According to r2SCAN+D3(BJ), Na₂AgAsTe₄ (I-4, no. 82) has a mean atomic volume of 32 Å³ per atom.
At the MACE-MPA-0+D3(BJ) (machine-learned potential) level, KLiSeO₄ (F-43m, no. 216) shows a mean atomic volume of 19 Å³ per atom.
At the DFT (LDA) level, RbCl₂F (P4/mmm, no. 123) (+1% [100] uniaxial strain) shows a mean atomic volume of 24 Å³ per atom.
At the DFT (r2SCAN) level, MgHfFe4 (F-43m) shows a mean atomic volume of 14 Å³ per atom.
At the DFT (r2SCAN) level, Ti₄ZnInN₂ (P-6m2, no. 187) (-3% [1-100] uniaxial strain) shows a mean atomic volume of 13 Å³ per atom.
At the DFT (r2SCAN) level, CrFeCoSn (F-43m, no. 216) (remark: doubtful: the cells may be in different spin or electronic states, so their differences needn't come from the stated change) shows a mean atomic volume of 14 Å³ per atom.
At the DFT (r2SCAN) level, wurtzite SiGe (P63mc) shows a mean atomic volume of 21 Å³ per atom.
According to DFT (LDA), CdZn₃S₂Te₂ (R3m, no. 160) has a mean atomic volume of 24 Å³ per atom.